DFT results

Task: estimate the LAK ΔSCF on r²SCAN geometries result for an O atom (bonded to 2 Mo at 1.97 to 2.08 Å and 1 La at 2.21 Å; bonded to the added La; 1.3 Å outside the electrode's outer plane) at La on Mo's site (1.6 Å into the amorphous SiO2 from the electrode's outer plane) in a stack of amorphous SiO2 capacitor with Mo(110) electrodes and 1.8 excess O atoms per nm² (remark: atoms' shifts narrowly missed their lab check; one small model of the interface; the stack has a lower, rebuilt form; includes a wider rearrangement of the stack; atoms move off their sites; the shift's zero is unsure by a few tenths of an eV).
Answer: O 1s XPS chemical shift from the mean binding energy 3–5.5 Å from the metal electrode in defect-free amorphous SiO2 -2.51 eV

Q: What does DFT-HSE06 give for a complex of an Al atom occupying an In lattice site and a Mo atom occupying an In lattice site in bixbyite indium oxide (charge +2, spin 1/2, on the In site with 6 O at a mean 2.18 Å and the In site with 6 O at a mean 2.19 Å, about C1 symmetry, nucleus: O with 1 Mo at 1.94 Å and 3 In at 2.28 to 2.38 Å, 1.94 Å from the atom with the most spin)?
A: The isotropic hyperfine parameter a for ¹⁷O is -1.78 MHz, the anisotropic part b of the ¹⁷O hyperfine interaction (A∥ = a_iso + 2b) is -7.61 MHz, the eQV_zz/h at the ¹⁷O nucleus is 2.43 MHz, the ηQ is 0.28, the ∫(ρ↑ − ρ↓) dV over the atom's Voronoi cell is 0.047 electrons and the PAW-sphere p spin population of the atom is 0.020 electrons.

Task: estimate the PBEsol on rescaled r²SCAN geometries result for a free-standing 0.18 nm thick (100) film of Mo3Si in Pm-3n (1 atomic layer, both faces Mo/Si-terminated, 300 K, current along the more conductive in-plane <100> axis) (remark: not checked against measurements; partly reconstructed from the ideal cut; functionals differ widely on its moments; very sensitive to the Fermi level).
Answer: Sharvin conductance per unit width 1.22 G₀/nm, ballistic Landauer conductance per cross-sectional area G/A 0.517 ×10¹⁵ S/m², ballistic conductance per unit area normalised by its bulk value 0.637 and ratio of electrical conductivity to that of the bulk for a common constant relaxation time 0.586

Task: estimate the DFT-r2SCAN result for Ta (tantalum) in Im-3m ((123)[-1-11] shear loading, all other σij = 0) (remark: not checked against measurements; approximate; only a few wavevectors were tested).
Answer: Cauchy stress at the first lattice instability (soft-phonon type) 6.12 GPa and engineering shear strain γ at first instability 16.7 %

Q: What does ωB97M-V/SMD//B3LYP-D4 with no outer waters give for [TiF2(OH)2(H2O)2]⁻(aq) (spin doublet, distorted octahedral coordination)?
A: The WBO(Ti–F) is 0.56, the Wiberg index for the titanium–hydroxide bond is 0.64 and the WBI for the Ti–O_water bond is 0.19.

Q: What does PBE0-D3(BJ)/SMD//B3LYP-D4 give for H3PO4-induced splitting of GaF2(H2O)-NHGa(OH)2(H2O) (GaN model cluster) at its Ga–N bond under aqueous conditions (3 extra explicit H2O, [etchant] = 1 M, incoming ligand coordinates to the metal first) (remark: this method missed its lab check; the change with temperature is unreliable; the metal has fewer neighbors than in many solids, so may react far more easily than its film; the metal may hold too few waters; ωB97M-V's barriers on metals are below measured ones; forms with a further bridge, which can be much lower, were left out)?
A: The log10 of the per-bond transition state theory rate in s⁻¹ at 80 °C in 1 M etchant is 3.6 and the log10 of the per-bond transition state theory rate in s⁻¹ at 160 °C in 1 M etchant is 5.3.

Task: estimate the DFT-r2SCAN result for an fcc Cu bicrystal with substitutional Ru at its Σ5 (210)[001] symmetric tilt boundary (coverage of 1 Ru per 0.14 nm² of grain boundary, loaded in tension perpendicular to the boundary at 0 K without Poisson contraction, 30-site bicrystal supercell with a smallest lateral dimension of 3.6 Å and boundaries separated by 12 Å, strain referenced to the pristine bicrystal's length).
Answer: most-elongated Cu-Cu bond distance at a strain of 0% 2.42 Å and radius of the largest empty sphere between nuclei at 0% strain 2.0 Å

Q: What does harmonic transition-state theory on RPBE//rev-vdW-DF2 give for the reaction Ir(MeCp)(chd)* → Ir(MeCp)* + chd* on Ir(211) precovered with 1.6 (MeCp) per nm² (1.82 nm² cell, chd: 1,3-cyclohexadiene) (remark: an adsorbate's ring lies on the surface, and has nearly left its metal; may be too fast, as any rise to the separated fragments isn't counted; the reactant is unbound in this method, so this means little)?
A: The log10 of the rate constant of the forward reaction in s⁻¹ at 200 °C is 3.3, the log10 of the rate constant of the forward reaction in s⁻¹ at 300 °C is 5.1 and the log10 of the rate constant of the forward reaction in s⁻¹ at 400 °C is 6.4.